Calculated properties

| Crystal | Case | Theory | Remark | Result |
|---|---|---|---|---|
| ZnF_ads + H_ads → Zn_ads + HF_ads on the (110) surface of molybdenum | - | rev-vdW-DF2 | this method puts whole depositions too far uphill | ΔE of reaction with adsorbates at infinite separation 1.36 eV |
| amorphous Si3N4 film surface with NH2 and NH site densities of 4.3 and 4.3 nm⁻², respectively | reaction N-H* + HfCp2Me2 → N-Hf(C5H5)2Me* + CH4 (HfCp2Me2 = bis(cyclopentadienyl)dimethylhafnium), simulation cell cross-section 1.16 nm² | r2SCAN+rVV10 | not checked against measurements; its edge-sharing tetrahedra may be unusually reactive; one patch of a glass that a learned potential made; the slab has a lower form | ΔE_rxn (separated reactants → adsorbed products) -2.01 eV; reaction energy from the separated reactants to the separated products -1.81 eV; E_des of the gaseous product 0.20 eV |
| amorphous SiBCN with 8 at.% H (Si28B24N54C8H10 model) | reaction B-C + NH3 → B-NH2 + H-C of one molecule with one B-C bond, at one 1.57 Å bond taken as typical, where the attacked boron bonds to 2 N and 1 C and the departing carbon to 2 B and 2 Si, making angles of 108°, 113° and 114° with the bond | r2SCAN on r2SCAN+rVV10 geometries | the same calculation in r2SCAN+rVV10 missed its lab check on reaction energies; the glass is a bond-switching model; this glass's gap and easiest reactions may be those of defects | net reaction energy E_rxn (reference: molecule in vacuum and empty glass matrix, negative values favorable) 0.36 eV |
| the reaction Me-amd* + O* → CH3NC(CH3)NCH2* + OH* on Ir(111) | Me-amd: N,N'-dimethylacetamidinate | r2SCAN+rVV10//rev-vdW-DF2 | not checked against measurements | ΔE of reaction with adsorbates at infinite separation -0.15 eV |
| AlH(CH3)Cl dissociation into AlHCl and CH3 on the Al-terminated (110) surface of γ-TiAl | - | r2SCAN+rVV10//rev-vdW-DF2 | this method puts whole depositions too far uphill; the slab's lower magnetic state isn't used | ΔE of reaction with adsorbates at infinite separation 0.45 eV |
| vitreous Si4O5N2 | reaction Si-O + NH3 → Si-NH2 + H-O of one molecule with one Si-O bond, a single typical 1.61 Å bond between the attacked Si (bound to 3 O, 1 N) and the leaving O (bound to 2 Si, bond angle 131°) | PBE0-D3(BJ) on r2SCAN+rVV10 geometries | the same calculation in r2SCAN+rVV10 missed its lab check on reaction energies; a learned potential made the glass; the attacked bond doesn't fully break | net reaction energy E_rxn (reference: molecule in vacuum and empty glass matrix, negative values favorable) 1.53 eV |
| surface reaction SiH3CH3(ads) → SiH2CH3(ads) + H(ads) on C49-TiSi2(021) with Si termination (lattice parameters a < c < b) | - | r2SCAN+rVV10//rev-vdW-DF2 | not checked against measurements | ΔE of reaction with adsorbates at infinite separation -1.33 eV |
| the reaction Ru(CO)2* → Ru(CO)* + CO* on Ru(0001) precovered with 3.9 N per nm² | 1.02 nm² cell | rev-vdW-DF2 | this method puts whole depositions too far uphill; the search may have missed a lower arrangement of the layer | ΔE of reaction with adsorbates at infinite separation 0.22 eV |
| otherwise H-terminated Si(110) | reaction SiH2(g) → SiH2* (addition to dangling bonds; the Si atom bridges the two sites) at two bonded surface atoms (bare Si and bare Si), periodic surface cell, 1.25 nm² | rev-vdW-DF2//r2SCAN+rVV10 | not checked against measurements; a structure isn't fully relaxed | energy change on going from the separated reactants to the product -3.10 eV |
| clean (110) surface of tungsten | reaction MoCp2H2 → MoH(C5H5)2* + H* (MoCp2H2 = bis(cyclopentadienyl)dihydridomolybdenum) at a full inhibitor layer of acetylacetone (enol) (bound by Hacac → C5H7O2* + ½ H2; 2.7 per nm²), less one molecule per cell,, simulation cell cross-section 1.48 nm² | rev-vdW-DF2//r2SCAN+rVV10 | not checked against measurements | ΔE_rxn (separated reactants → adsorbed products) -2.43 eV |
| amorphous Al2O3 with 7.2×10¹⁴ OH/cm² | reaction O-[C3H9Si]* + MoCp2H2 → O-MoH(C5H5)2* + [C3H9Si]H (MoCp2H2 = bis(cyclopentadienyl)dihydridomolybdenum) at a full inhibitor layer of (dimethylamino)trimethylsilane (bound by SiMe3(NMe2) + H* → SiC3H9* + C2H7N; 2.7 per nm²), simulation cell cross-section 1.11 nm² | ωB97M-V//r2SCAN+rVV10 | not checked against measurements; one patch of a glass that a learned potential made; the slab has a lower form | ΔE_rxn (separated reactants → adsorbed products) 1.03 eV; reaction energy from the separated reactants to the separated products 1.54 eV |
| otherwise clean 1 ML Ge/Si(001)-(2×1) | reaction PHC(CH3)3* → PC(CH3)3* + H* (decomposition of an adsorbed fragment; the group's H moves to a surface Ge atom that is three or more bonds from its site, and its P atom bonds to a surface Ge atom that is two bonds from its site) at the two atoms of one dimer (Ge-PHC(CH3)3 and Ge-H), periodic surface cell, 2.36 nm² | RPBE//r2SCAN+rVV10 | not checked against measurements | reaction energy 0.33 eV |
| amorphous SiO2 with 4.1×10¹⁴ OH/cm² | reaction C2H3O2* + H2O → AcOH + OH* at a full inhibitor layer of acetic acid (bound by AcOH + OH* → C2H3O2* + H2O; 3.4 per nm²), simulation cell cross-section 1.45 nm² | r2SCAN+rVV10 | this method missed its lab check on layers' densities and losses; one patch of a glass that a learned potential made; the slab has a lower form | ΔE_rxn (separated reactants → adsorbed products) -0.51 eV; reaction energy from the separated reactants to the separated products 0.10 eV; E_des of the gaseous product 0.61 eV |
| transfer of one fluorine atom from adsorbed Al(N(CH3)2)F2 to the Al/Rh-terminated RhAl(110) surface leaving adsorbed Al(N(CH3)2)F | - | r2SCAN+rVV10//rev-vdW-DF2 | this method puts whole depositions too far uphill | ΔE of reaction with adsorbates at infinite separation 0.75 eV |
| Si27C18O45H54 model of organosilicate glass (SiCOH) with a methyl-to-silicon ratio of 2:3 | reaction Si-O + CH3OH → Si-OCH3 + H-O of one molecule with one Si-O bond, for cleavage of one 1.63 Å bond chosen for its low transition- and final-state energies, with attack on Si bound to 4 O and the leaving O bridging 2 Si at 126° | PBE0-D3(BJ) on r2SCAN+rVV10 geometries | the same calculation in r2SCAN+rVV10 missed its lab check on reaction energies; the glass is a bond-switching model | net reaction energy E_rxn (reference: molecule in vacuum and empty glass matrix, negative values favorable) -0.51 eV |
| decomposition of the HF adsorbate to F and H adatoms on silicon-terminated CoSi2(111) | - | rev-vdW-DF2 | not checked against measurements | ΔE of reaction with adsorbates at infinite separation -1.21 eV |
| reaction SiCl3N(CH3)2* → N(CH3)2* + SiCl3* on Ru/Si-terminated CsCl-type RuSi(110) | - | RPBE//rev-vdW-DF2 | not checked against measurements | ΔE of reaction with adsorbates at infinite separation -0.39 eV |
| bare Cu(111) | reaction [C2H3O2]* + HfCl4 → Cl* + [C2H3O2]HfCl3* at a full inhibitor layer of acetic acid (bound by AcOH → C2H3O2* + ½ H2; 6.7 per nm²), less one molecule per cell,, 1.48 nm² cell | rev-vdW-DF2//r2SCAN+rVV10 | not checked against measurements | ΔE_rxn (separated reactants → adsorbed products) -1.52 eV |
| splitting of chemisorbed SiBr2Cl2 into adsorbed SiBrCl2 and a bromine adatom on Si-terminated NbSi2(10-12) | - | RPBE//rev-vdW-DF2 | not checked against measurements | ΔE of reaction with adsorbates at infinite separation -0.88 eV |
| elementary step RhCl2* + H* → RhCl* + HCl* on Rh(111) | - | r2SCAN+rVV10//rev-vdW-DF2 | this method puts whole depositions too far uphill; the slab's lower magnetic state isn't used | ΔE of reaction with adsorbates at infinite separation 1.89 eV |
| amorphous Si-O-C network in which 9% of the atoms are C and none are H (model stoichiometry Si42C10O64) | reaction Si-C + HF → Si-F + H-C of one molecule with one Si-C bond, one representative site: d(Si–C) = 1.89 Å, attacked Si neighbors 2 O + 2 C, leaving C neighbors 4 Si, ∠Si–C–Si = 82°, 112°, 120° from this bond | r2SCAN+rVV10 | this method missed its lab check on reaction energies; the glass is a bond-switching model | net reaction energy E_rxn (reference: molecule in vacuum and empty glass matrix, negative values favorable) -0.40 eV |
| HfO2 (amorphous, 6.7 surface F per nm²) | reaction F* + BuSH → SBu* + HF (BuSH = butanethiol), simulation cell cross-section 1.19 nm² | r2SCAN+rVV10 | not checked against measurements; one patch of a glass that a learned potential made; other bonds change too; the slab has a lower form | ΔE_rxn (separated reactants → adsorbed products) -0.67 eV; reaction energy from the separated reactants to the separated products 0.52 eV; E_des of the gaseous product 1.19 eV |
| dissociation of an adsorbed C6 chain into CCCC* and C2* on the Si-terminated TaSi2(10-12) surface | chain-C6: a chain of bare carbon atoms | RPBE//rev-vdW-DF2 | not checked against measurements | ΔE of reaction with adsorbates at infinite separation 0.03 eV |
| Au(111) with its terrace covered by 0.9 Cl per nm² | etch step *AuCl + *Cl → AuCl2(g) (the Au is an adatom, and takes Cl from the terrace), 1.16 nm^2 surface supercell | r2SCAN+rVV10 | not checked against measurements; the open-shell product is less sure | reaction energy including product desorption 2.56 eV; desorption energy of the volatile product 2.99 eV |
| bare GaN(10-10) | etch step HCl(g) → Cl (on 1 Ga) + H (on 1 N) (HCl splitting its H-Cl bond, starting over Ga and N), 0.99 nm² cell | r2SCAN+rVV10 | not checked against measurements | E_rxn (product minus isolated reactants) -3.16 eV |
| P2O5-SiO2 glass with an atomic ratio Si:P of 8:1 (model composition Si32P4O74) | reaction P-O + H2 → P-H + H-O of one molecule with one P-O bond, one scissile bond (1.58 Å, chosen for a low TS), attacked P center bound to 4 O, leaving-group O to 1 P and 1 Si at 143° to the scissile bond | PBE0-D3(BJ) on r2SCAN+rVV10 geometries | the same calculation in r2SCAN+rVV10 missed its lab check on reaction energies; the glass is a bond-switching model | net reaction energy E_rxn (reference: molecule in vacuum and empty glass matrix, negative values favorable) -0.07 eV |
| otherwise H-terminated 4H-SiC(000-1) | reaction SiH2(g) → SiH2* (addition to dangling bonds; the Si atom bridges the two sites) at two neighbouring top atoms (bare C and bare C), periodic surface cell, 0.98 nm² | RPBE//r2SCAN+rVV10 | not checked against measurements; a structure isn't fully relaxed | energy change on going from the separated reactants to the product -4.52 eV |
| reaction Hf(N(CH3)2)2(NH)* → Hf(N(CH3)2)(NH)* + N(CH3)2* on Hf/N-terminated HfN(100) | - | RPBE//rev-vdW-DF2 | this method puts whole depositions too far uphill; the program warned about an electronic state | ΔE of reaction with adsorbates at infinite separation 0.12 eV |
| the reaction SiCl3N(CH3)2* → N(CH3)2* + SiCl3* on Si-terminated MnP-type RhSi(011) (axes b < a < c) | - | optB88-vdW//rev-vdW-DF2 | not checked against measurements | ΔE of reaction with adsorbates at infinite separation -0.69 eV |
| IrHF5* → IrF5* + H* on Al/Ir-terminated IrAl(110) | - | r2SCAN+rVV10//rev-vdW-DF2 | this method puts whole depositions too far uphill | ΔE of reaction with adsorbates at infinite separation -0.99 eV |
| Si28B6P4O75 glass (a borophosphosilicate with Si, B and P in the atomic proportions 14:3:2) | reaction B-O + HF → B-F + H-O of one molecule with one B-O bond, for cleavage of one typical 1.36 Å bond between the B under attack (bound to 3 O) and the departing O (bound to 1 B and 1 Si, bond angle 124°) | r2SCAN on r2SCAN+rVV10 geometries | the same calculation in r2SCAN+rVV10 missed its lab check on reaction energies; the glass is a bond-switching model; the attacked bond doesn't fully break | net reaction energy E_rxn (reference: molecule in vacuum and empty glass matrix, negative values favorable) -0.15 eV |
| TiNF_ad → TiN_ad + F_ad on the (100) facet of TiN terminated by both N and Ti | - | optB88-vdW//rev-vdW-DF2 | this method puts whole depositions too far uphill | ΔE of reaction with adsorbates at infinite separation 0.97 eV |